Simulation summary

ensemble Monte Carlo (on r²SCAN's valleys corrected by HSE06) gives tetragonal Cd2GeS4 [No. 121] an average electron transit velocity for the first 50 nm traveled in a 20 kV/cm field of 0.39 10⁷ cm/s and a drift velocity of electrons in an electric field of 20 kV/cm of 0.436 10⁷ cm/s.
ensemble Monte Carlo (on r²SCAN's valleys corrected by HSE06) gives hexagonal ordered GaTe0.5Se0.5 [No. 187] an average electron transit velocity for the first 50 nm traveled in a 20 kV/cm field of 1.09 10⁷ cm/s and a drift velocity of electrons in an electric field of 20 kV/cm of 1.021 10⁷ cm/s.
ensemble Monte Carlo (on r²SCAN's valleys corrected by HSE06, with an input set by hand) gives tetragonal ordered Mg0.25Zn0.75Se [No. 121] (bands: hse06, direction: fastest, kelvin: 300, field: 20, length: 50, mass: 0.155, screening: 0.063) (remark: with an input chosen by hand) an average electron transit velocity for the first 50 nm traveled in a 20 kV/cm field of 0.73 10⁷ cm/s and a Monte Carlo electron mobility along the field of 510 cm2/V·s.